First-principles data

According to HSE06, AuSbTe (C2/c, no. 15) has a computed band gap E$_g$ of 0.47 eV.

At the HSE06 with spin-orbit coupling where it matters, averaged at 300 K, over all directions level, MgCdZn$_2$Te$_4$ (Cm, no. 8) (carriers: both) shows an average hole effective mass (HSE06) of 0.52 m_0.

According to r2SCAN, of the electrons alone, at long wavelengths, beta-V2O5 (P21/m) has a linear birefringence of 0.633 and a refr. index of 2.472. Experiment gives V2O5 (Pmmn) a refractive index of 2.42.

At the r2SCAN, of the electrons alone, at long wavelengths level, YTiTaO$_6$ (Pna2$_1$, no. 33) shows a linear birefringence of 0.133 and a refr. index of 2.266.